Simulation summary

With LDA, we obtain for ordered Sn<sub>0.2</sub>Si<sub>0.4</sub>Ge<sub>0.4</sub> (Cm, no. 8) (remark: doubtful: it includes the strain energy of another functional's geometry) a ΔH<sub>mix</sub> relative to SnSi<sub>4</sub> (C2/m) and SnGe<sub>4</sub> (C2/m) of 14.53 meV atom⁻¹.